With DFT (r2SCAN), we obtain for an O atom (bonded to 2 In and 1 Ga; 3.00 Å from the defect) at an O vacancy (charge 0; the missing O was bonded to 2 In and 1 Ga; nearest metals In at 1.6 Å, Ga at 1.6 Å, In at 2.3 Å, In at 3.2 Å and Ga at 3.5 Å) in amorphous In-Ga oxide (In:Ga = 3:1) (remark: not checked against measurements; a learned potential made the glass; with the core hole its sign may differ) an initial-state O 1s core-level binding energy shift relative to the O average in the defect-free film of -0.05 eV and a change in the atom's initial-state O 1s binding energy on introducing the defect of 0.02 eV.

Calculations on an O atom (bonded to 3 In and 1 Ga; 3.59 Å from the defect) at an O vacancy holding two H (charge +2; as one H on metal and a hydroxyl; the missing O was bonded to 4 In; nearest metals In at 2.1 Å, In at 2.5 Å, In at 2.6 Å, In at 3.1 Å and In at 3.7 Å) in amorphous phase of In-Ga-Zn-O with 3:1:1 cation stoichiometry with DFT (r2SCAN) (remark: not checked against measurements; a learned potential made the glass; without the cell's charged background, about 0.2 eV higher per unit of positive charge; with the core hole its sign may differ) yield an initial-state O 1s core-level binding energy shift relative to the O average in the defect-free film of 0.21 eV and a change in the atom's initial-state O 1s binding energy on introducing the defect of -0.03 eV.

With DFT (r2SCAN), we obtain for an O atom (bonded to 1 In and 2 Ga; 2.74 Å from the defect) at an O vacancy holding one H (charge +1; as H on metal; the missing O was bonded to 1 In, 1 Ga and 2 Zn; nearest metals Ga at 1.8 Å, Zn at 2.2 Å, In at 2.5 Å, Zn at 2.9 Å and Ga at 3.2 Å) in amorphous phase of In-Ga-Zn-O with 1:1:2 cation stoichiometry (remark: not checked against measurements; a learned potential made the glass; without the cell's charged background, about 0.2 eV higher per unit of positive charge; with the core hole its sign may differ) an initial-state O 1s core-level binding energy shift relative to the O average in the defect-free film of 0.28 eV and a change in the atom's initial-state O 1s binding energy on introducing the defect of 0.05 eV.

Calculations on an O atom (bonded to 1 In, 1 Ga and 2 Zn; 3.13 Å from the defect) at an O vacancy (charge +2; the missing O was bonded to 1 In, 1 Ga and 1 Zn; nearest metals Ga at 2.0 Å, Zn at 2.3 Å, In at 2.8 Å, Ga at 3.1 Å and Zn at 3.1 Å) in amorphous phase of In-Ga-Zn-O with 1:4:1 cation stoichiometry with DFT (r2SCAN) (remark: not checked against measurements; a learned potential made the glass; includes a lasting rearrangement of the glass; without the cell's charged background, about 0.2 eV higher per unit of positive charge; with the core hole its sign may differ) yield an initial-state O 1s core-level binding energy shift relative to the O average in the defect-free film of -0.23 eV and a change in the atom's initial-state O 1s binding energy on introducing the defect of -0.21 eV.

Calculations on an O atom (bonded to 2 In and 1 Ga; 3.87 Å from the defect) at interstitial H (charge +1; as a hydroxyl; nearest metals Ga at 2.2 Å, Ga at 2.4 Å, Ga at 2.7 Å, Ga at 2.7 Å and Ga at 2.8 Å) in amorphous In-Ga oxide (In:Ga = 1:2) with DFT (r2SCAN) (remark: not checked against measurements; a learned potential made the glass; includes a lasting rearrangement of the glass; without the cell's charged background, about 0.2 eV higher per unit of positive charge; with the core hole its sign may differ) yield an initial-state O 1s core-level binding energy shift relative to the O average in the defect-free film of 0.12 eV and a change in the atom's initial-state O 1s binding energy on introducing the defect of 0.05 eV.

Calculations on an O atom (bonded to 4 In; 2.94 Å from the defect) at an O vacancy holding two H (charge 0; as two H on metals; the missing O was bonded to 1 In and 2 Zn; nearest metals Zn at 2.0 Å, In at 2.1 Å, Zn at 2.3 Å, In at 3.4 Å and In at 3.4 Å) in amorphous ternary oxide containing indium and zinc in a mole ratio of 2 to 1 with DFT (r2SCAN) (remark: not checked against measurements; a learned potential made the glass; with the core hole its sign may differ) yield an initial-state O 1s core-level binding energy shift relative to the O average in the defect-free film of 0.21 eV and a change in the atom's initial-state O 1s binding energy on introducing the defect of -0.02 eV.

With DFT (r2SCAN), we obtain for an O atom (bonded to 3 Ga; 3.75 Å from the defect) at an O vacancy (charge +2; the missing O was bonded to 3 Ga; nearest metals Ga at 2.1 Å, Ga at 2.3 Å, Ga at 2.7 Å, Ga at 2.7 Å and Ga at 3.8 Å) in amorphous ternary oxide containing indium and gallium in a mole ratio of 1 to 5 (remark: not checked against measurements; a learned potential made the glass; without the cell's charged background, about 0.2 eV higher per unit of positive charge; with the core hole its sign may differ) an initial-state O 1s core-level binding energy shift relative to the O average in the defect-free film of -0.20 eV and a change in the atom's initial-state O 1s binding energy on introducing the defect of -0.14 eV.

Calculations on an O atom (neighbours Ga at 1.85 Å (which has 4 O), Zn at 1.95 Å (4 O), In at 2.14 Å (6 O); 2.57 Å from the defect) at interstitial H (charge -1; as H on metal; nearest metals In at 1.8 Å, Ga at 2.0 Å, Zn at 2.0 Å, Ga at 2.8 Å and Ga at 3.1 Å) in amorphous In-Ga-Zn oxide (In:Ga:Zn = 3:2:1) with DFT (r2SCAN) (remark: not checked against measurements; a learned potential made the glass; usually not the lowest form at this charge; without the cell's charged background, about 0.2 eV higher per unit of positive charge; with the core hole its sign may differ) yield an initial-state O 1s core-level binding energy shift relative to the O average in the defect-free film of -0.42 eV and a change in the atom's initial-state O 1s binding energy on introducing the defect of -0.65 eV.

With DFT (r2SCAN), we obtain for an O atom (neighbours Zn at 1.94 Å (which has 4 O), Zn at 1.98 Å (4 O), Zn at 2.02 Å (4 O), In at 2.13 Å (4 O); 2.59 Å from the defect) at an O vacancy holding two H (charge 0; as two H on metals; the missing O was bonded to 1 In and 3 Zn; nearest metals Zn at 1.8 Å, In at 1.8 Å, Zn at 2.2 Å, Zn at 2.7 Å and In at 3.2 Å) in amorphous ternary oxide containing indium and zinc in a mole ratio of 1 to 2 (remark: not checked against measurements; a learned potential made the glass; with the core hole its sign may differ) an initial-state O 1s core-level binding energy shift relative to the O average in the defect-free film of -0.05 eV and a change in the atom's initial-state O 1s binding energy on introducing the defect of -0.51 eV.

With DFT (r2SCAN), we obtain for an O atom (bonded to 2 In and 1 Ga; 3.33 Å from the defect) at an O vacancy holding two H (charge +2; as one H on metal and a hydroxyl; the missing O was bonded to 3 In and 1 Ga; nearest metals In at 2.0 Å, In at 2.2 Å, Ga at 2.4 Å, In at 2.8 Å and In at 3.8 Å) in amorphous ternary oxide containing indium and gallium in a mole ratio of 1 to 1 (remark: not checked against measurements; a learned potential made the glass; without the cell's charged background, about 0.2 eV higher per unit of positive charge; with the core hole its sign may differ) an initial-state O 1s core-level binding energy shift relative to the O average in the defect-free film of 0.06 eV and a change in the atom's initial-state O 1s binding energy on introducing the defect of -0.04 eV.

With DFT (r2SCAN), we obtain for an O atom (neighbours Zn at 1.97 Å (which has 4 O), Zn at 2.02 Å (4 O), Zn at 2.04 Å (4 O), In at 2.22 Å (6 O)) in amorphous In-Zn oxide (In:Zn = 1:3) (defect-free, quenched sample 5) (remark: not checked against measurements; a learned potential made the glass) an initial-state O 1s core-level binding energy shift relative to the O average in the defect-free film of 0.42 eV.

Calculations on an O atom (bonded to 1 In, 1 Ga and 1 Zn; 3.06 Å from the defect) at interstitial H (charge -1; as a hydroxyl; nearest metals Zn at 2.6 Å, In at 2.7 Å, Ga at 2.8 Å, Zn at 2.8 Å and In at 2.8 Å) in amorphous In-Ga-Zn oxide (In:Ga:Zn = 5:1:6) with DFT (r2SCAN) (remark: not checked against measurements; a learned potential made the glass; it may ionize in a larger cell; metals trap two of the electrons, and in HSE06 such forms are almost never as stable as charge +1; without the cell's charged background, about 0.2 eV higher per unit of positive charge; with the core hole its sign may differ) yield an initial-state O 1s core-level binding energy shift relative to the O average in the defect-free film of -0.19 eV and a change in the atom's initial-state O 1s binding energy on introducing the defect of 0.01 eV.

Calculations on an O atom (bonded to 1 Ga and 3 Zn; 3.39 Å from the defect) at interstitial H (charge -1; as a hydroxyl; nearest metals Zn at 2.5 Å, Zn at 2.5 Å, Zn at 3.3 Å, Zn at 3.4 Å and Zn at 3.6 Å) in amorphous ternary oxide containing gallium and zinc in a mole ratio of 1 to 5 with DFT (r2SCAN) (remark: not checked against measurements; a learned potential made the glass; it may ionize in a larger cell; metals trap two of the electrons, and in HSE06 such forms are almost never as stable as charge +1; without the cell's charged background, about 0.2 eV higher per unit of positive charge; with the core hole its sign may differ) yield an initial-state O 1s core-level binding energy shift relative to the O average in the defect-free film of -0.48 eV and a change in the atom's initial-state O 1s binding energy on introducing the defect of -0.03 eV.

With DFT (r2SCAN), we obtain for an O atom (of a hydroxyl; neighbours In at 2.12 Å (which has 6 O), Ga at 2.17 Å (6 O), In at 2.52 Å (4 O); H at 0.972 Å; 0.97 Å from the defect) at interstitial H (charge -1; as a hydroxyl; nearest metals In at 2.5 Å, Ga at 2.7 Å, In at 2.8 Å, In at 2.8 Å and Ga at 2.9 Å) in amorphous ternary oxide containing indium and gallium in a mole ratio of 2 to 1 (remark: not checked against measurements; a learned potential made the glass; it may ionize in a larger cell; metals trap two of the electrons, and in HSE06 such forms are almost never as stable as charge +1; includes a lasting rearrangement of the glass; without the cell's charged background, about 0.2 eV higher per unit of positive charge; with the core hole its sign may differ) an initial-state O 1s core-level binding energy shift relative to the O average in the defect-free film of 0.53 eV and a change in the atom's initial-state O 1s binding energy on introducing the defect of 1.27 eV.

With DFT (r2SCAN), we obtain for an O atom (bonded to 1 Ga and 2 Zn; 3.72 Å from the defect) at interstitial H (charge -1; as H on metal; nearest metals Ga at 1.6 Å, Ga at 2.0 Å, Ga at 2.9 Å, In at 3.0 Å and Zn at 3.3 Å) in amorphous phase of In-Ga-Zn-O with 1:3:6 cation stoichiometry (remark: not checked against measurements; a learned potential made the glass; usually not the lowest form at this charge; without the cell's charged background, about 0.2 eV higher per unit of positive charge; with the core hole its sign may differ) an initial-state O 1s core-level binding energy shift relative to the O average in the defect-free film of -0.01 eV and a change in the atom's initial-state O 1s binding energy on introducing the defect of 0.11 eV.

With DFT (r2SCAN), we obtain for an O atom (bonded to 3 In and 1 Zn; 3.91 Å from the defect) at an O vacancy with one H 3.5 Å away (charge -1; as H on metal; the missing O was bonded to 2 In and 1 Ga; the metals nearest to the vacant site are In at 1.7 Å, In at 1.8 Å, In at 2.1 Å, In at 3.0 Å and In at 3.6 Å) in amorphous phase of In-Ga-Zn-O with 4:1:1 cation stoichiometry (remark: not checked against measurements; a learned potential made the glass; it may ionize in a larger cell; metals trap two of the electrons, and in HSE06 such forms are almost never as stable as charge +1; without the cell's charged background, about 0.2 eV higher per unit of positive charge; with the core hole its sign may differ) an initial-state O 1s core-level binding energy shift relative to the O average in the defect-free film of 0.03 eV and a change in the atom's initial-state O 1s binding energy on introducing the defect of 0.04 eV.

With DFT (r2SCAN), we obtain for an O atom (bonded to 3 In; 3.83 Å from the defect) at an O vacancy holding one H (charge -1; as H on metal; the missing O was bonded to 3 In; nearest metals In at 1.7 Å, In at 1.9 Å, In at 2.3 Å, Zn at 3.0 Å and In at 3.8 Å) in amorphous ternary oxide containing indium and zinc in a mole ratio of 5 to 1 (remark: not checked against measurements; a learned potential made the glass; it may ionize in a larger cell; metals trap two of the electrons, and in HSE06 such forms are almost never as stable as charge +1; without the cell's charged background, about 0.2 eV higher per unit of positive charge; with the core hole its sign may differ) an initial-state O 1s core-level binding energy shift relative to the O average in the defect-free film of -0.55 eV and a change in the atom's initial-state O 1s binding energy on introducing the defect of -0.04 eV.

Calculations on an O atom (neighbours Ga at 1.83 Å (which has 4 O), Ga at 1.94 Å (5 O), Ga at 1.95 Å (4 O); 2.88 Å from the defect) at interstitial H (charge -1; as H on metal; nearest metals Ga at 1.6 Å, Zn at 2.5 Å, Zn at 3.0 Å, Zn at 3.1 Å and Zn at 3.2 Å) in amorphous ternary oxide containing gallium and zinc in a mole ratio of 2 to 1 with DFT (r2SCAN) (remark: not checked against measurements; a learned potential made the glass; usually not the lowest form at this charge; without the cell's charged background, about 0.2 eV higher per unit of positive charge; with the core hole its sign may differ) yield an initial-state O 1s core-level binding energy shift relative to the O average in the defect-free film of -0.41 eV and a change in the atom's initial-state O 1s binding energy on introducing the defect of -0.77 eV.

With DFT (r2SCAN), we obtain for an O atom (bonded to 3 In and 1 Zn; 2.87 Å from the defect) at an O vacancy (charge +2; the missing O was bonded to 2 In and 1 Ga; nearest metals Ga at 2.1 Å, In at 2.4 Å, In at 2.4 Å, Zn at 2.9 Å and In at 3.5 Å) in amorphous In-Ga-Zn oxide (In:Ga:Zn = 10:1:1) (remark: not checked against measurements; a learned potential made the glass; without the cell's charged background, about 0.2 eV higher per unit of positive charge; with the core hole its sign may differ) an initial-state O 1s core-level binding energy shift relative to the O average in the defect-free film of 0.42 eV and a change in the atom's initial-state O 1s binding energy on introducing the defect of 0.17 eV.

Calculations on an O atom (bonded to 3 Ga; 3.66 Å from the defect) at an O vacancy holding one H (charge +1; as H on metal; the missing O was bonded to 3 Ga; nearest metals Ga at 1.9 Å, Ga at 2.2 Å, Ga at 2.2 Å, Ga at 3.2 Å and Ga at 3.4 Å) in amorphous Ga2O3 with DFT (r2SCAN) (remark: not checked against measurements; a learned potential made the glass; without the cell's charged background, about 0.2 eV higher per unit of positive charge; with the core hole its sign may differ) yield an initial-state O 1s core-level binding energy shift relative to the O average in the defect-free film of 0.57 eV and a change in the atom's initial-state O 1s binding energy on introducing the defect of 0.12 eV.

With DFT (r2SCAN), we obtain for an O atom (bonded to 2 Ga and 1 Zn; 3.22 Å from the defect) at interstitial H (charge -1; as a hydroxyl; nearest metals Ga at 2.5 Å, Zn at 2.5 Å, Ga at 2.6 Å, Ga at 2.7 Å and Ga at 2.9 Å) in amorphous ternary oxide containing gallium and zinc in a mole ratio of 5 to 1 (remark: not checked against measurements; a learned potential made the glass; metals trap two of the electrons; without the cell's charged background, about 0.2 eV higher per unit of positive charge; with the core hole its sign may differ) an initial-state O 1s core-level binding energy shift relative to the O average in the defect-free film of 0.01 eV and a change in the atom's initial-state O 1s binding energy on introducing the defect of -0.06 eV.

Calculations on an O atom (bonded to 3 In and 1 Zn; 2.89 Å from the defect) at an O vacancy (charge 0; the missing O was bonded to 3 In and 1 Ga; nearest metals In at 1.5 Å, Ga at 1.8 Å, In at 2.3 Å, In at 2.4 Å and Zn at 3.0 Å) in amorphous phase of In-Ga-Zn-O with 3:1:2 cation stoichiometry with DFT (r2SCAN) (remark: not checked against measurements; a learned potential made the glass; it may ionize in a larger cell; with the core hole its sign may differ) yield an initial-state O 1s core-level binding energy shift relative to the O average in the defect-free film of 0.06 eV and a change in the atom's initial-state O 1s binding energy on introducing the defect of -0.16 eV.

Calculations on an O atom (bonded to 1 In, 1 Ga and 1 Zn; to 2 In, 1 Ga and 1 Zn without the defect; 2.29 Å from the defect) at an O vacancy (charge +2; the missing O was bonded to 2 In, 1 Ga and 1 Zn; nearest metals Zn at 2.0 Å, Ga at 2.5 Å, In at 2.6 Å, In at 2.7 Å and Ga at 2.8 Å) in amorphous In-Ga-Zn oxide (In:Ga:Zn = 2:1:2) with DFT (r2SCAN) (remark: not checked against measurements; a learned potential made the glass; without the cell's charged background, about 0.2 eV higher per unit of positive charge; with the core hole its sign may differ) yield an initial-state O 1s core-level binding energy shift relative to the O average in the defect-free film of -0.12 eV and a change in the atom's initial-state O 1s binding energy on introducing the defect of 0.07 eV.

With DFT (r2SCAN), we obtain for an O atom (bonded to 2 In and 2 Zn; 2.68 Å from the defect) at an O vacancy holding two H (charge +2; as one H on metal and a hydroxyl; the missing O was bonded to 2 In and 2 Zn; nearest metals Zn at 1.9 Å, In at 2.1 Å, Zn at 2.6 Å, In at 3.0 Å and In at 3.6 Å) in amorphous In-Zn oxide (In:Zn = 1:1) (remark: not checked against measurements; a learned potential made the glass; without the cell's charged background, about 0.2 eV higher per unit of positive charge; with the core hole its sign may differ) an initial-state O 1s core-level binding energy shift relative to the O average in the defect-free film of 0.26 eV and a change in the atom's initial-state O 1s binding energy on introducing the defect of 0.04 eV.

With DFT (r2SCAN), we obtain for an O atom (bonded to 1 In, 1 Ga and 2 Zn; 3.17 Å from the defect) at an O vacancy (charge 0; the missing O was bonded to 1 In and 3 Zn; nearest metals Zn at 1.5 Å, Zn at 1.6 Å, Zn at 1.6 Å, In at 2.4 Å and Zn at 3.6 Å) in amorphous phase of In-Ga-Zn-O with 1:1:4 cation stoichiometry (remark: not checked against measurements; a learned potential made the glass; with the core hole its sign may differ) an initial-state O 1s core-level binding energy shift relative to the O average in the defect-free film of 0.43 eV and a change in the atom's initial-state O 1s binding energy on introducing the defect of -0.07 eV.

With DFT (r2SCAN), we obtain for an O atom (bonded to 4 In; 3.09 Å from the defect) at an O vacancy with one H 3.8 Å away (charge -1; as H on metal; the missing O was bonded to 3 In; the metals nearest to the vacant site are In at 1.8 Å, In at 1.9 Å, In at 2.2 Å, In at 3.5 Å and In at 3.5 Å) in In$_2$O$_3$ (amorphous) (remark: not checked against measurements; a learned potential made the glass; it may ionize in a larger cell; metals trap two of the electrons, and in HSE06 such forms are almost never as stable as charge +1; without the cell's charged background, about 0.2 eV higher per unit of positive charge; with the core hole its sign may differ) an initial-state O 1s core-level binding energy shift relative to the O average in the defect-free film of 0.21 eV and a change in the atom's initial-state O 1s binding energy on introducing the defect of 0.14 eV.

With DFT (r2SCAN), we obtain for an O atom (bonded to 1 In and 2 Ga; 2.64 Å from the defect) at an O vacancy with one H 3.7 Å away (charge +1; as H on metal; the missing O was bonded to 3 In and 2 Zn; the metals nearest to the vacant site are Zn at 2.2 Å, In at 2.2 Å, In at 2.3 Å, In at 2.5 Å and Zn at 2.5 Å) in amorphous In-Ga-Zn oxide (In:Ga:Zn = 2:1:3) (remark: not checked against measurements; a learned potential made the glass; without the cell's charged background, about 0.2 eV higher per unit of positive charge; with the core hole its sign may differ) an initial-state O 1s core-level binding energy shift relative to the O average in the defect-free film of 0.01 eV and a change in the atom's initial-state O 1s binding energy on introducing the defect of -0.26 eV.

Calculations on an O atom (bonded to 3 Ga; 3.69 Å from the defect) at interstitial H (charge +1; as a hydroxyl; nearest metals Ga at 2.3 Å, Ga at 2.5 Å, Ga at 2.5 Å, Ga at 2.9 Å and Zn at 3.0 Å) in amorphous phase of In-Ga-Zn-O with 2:3:1 cation stoichiometry with DFT (r2SCAN) (remark: not checked against measurements; a learned potential made the glass; includes a lasting rearrangement of the glass; without the cell's charged background, about 0.2 eV higher per unit of positive charge; with the core hole its sign may differ) yield an initial-state O 1s core-level binding energy shift relative to the O average in the defect-free film of 0.63 eV and a change in the atom's initial-state O 1s binding energy on introducing the defect of 0.70 eV.

With DFT (r2SCAN), we obtain for an O atom (bonded to 1 In and 3 Zn; 3.36 Å from the defect) at an O vacancy holding two H (charge +2; as one H on metal and a hydroxyl; the missing O was bonded to 2 In and 2 Zn; nearest metals Zn at 1.9 Å, Zn at 1.9 Å, In at 2.6 Å, In at 2.9 Å and Zn at 3.3 Å) in amorphous ternary oxide containing indium and zinc in a mole ratio of 1 to 5 (remark: not checked against measurements; a learned potential made the glass; without the cell's charged background, about 0.2 eV higher per unit of positive charge; with the core hole its sign may differ) an initial-state O 1s core-level binding energy shift relative to the O average in the defect-free film of 0.23 eV and a change in the atom's initial-state O 1s binding energy on introducing the defect of 0.25 eV.

With DFT (r2SCAN), we obtain for an O atom (bonded to 1 In, 1 Ga and 2 Zn; 2.64 Å from the defect) at an O vacancy holding one H (charge -1; as H on metal; the missing O was bonded to 2 In, 1 Ga and 1 Zn; nearest metals In at 1.7 Å, Ga at 2.0 Å, In at 2.4 Å, Zn at 2.7 Å and Zn at 3.4 Å) in amorphous InGaZnO4 of low density (4.75 g/cm³) (remark: not checked against measurements; a learned potential made the glass; it may ionize in a larger cell; metals trap two of the electrons, and in HSE06 such forms are almost never as stable as charge +1; without the cell's charged background, about 0.2 eV higher per unit of positive charge; with the core hole its sign may differ) an initial-state O 1s core-level binding energy shift relative to the O average in the defect-free film of 0.49 eV and a change in the atom's initial-state O 1s binding energy on introducing the defect of 0.11 eV.